Calculated properties

Task: estimate the r²SCAN result for GaZn4La2Si3 (P-4m2, no. 115).
Answer: bulk modulus 86 GPa

Task: estimate the r²SCAN result for YCuC (C2/m).
Answer: bulk modulus 103 GPa

Task: estimate the r²SCAN+U result for NiTeO4 (Imma, no. 74).
Answer: bulk modulus 84 GPa

Task: estimate the r²SCAN result for Pt3Rh3Ta2 (Pmmm, no. 47).
Answer: bulk modulus 289 GPa

Task: estimate the r²SCAN result for In2Au3Sb2 (C2/m, no. 12).
Answer: bulk modulus 75 GPa

Q: What does r²SCAN give for GaRuV4 (P4/mmm, no. 123)?
A: The bulk modulus is 186 GPa.

Task: estimate the r²SCAN result for Be2NaKF6 (C2/c, no. 15).
Answer: bulk modulus 45 GPa

Task: estimate the r²SCAN result for IrRuO4 (Cmmm, no. 65).
Answer: bulk modulus 284 GPa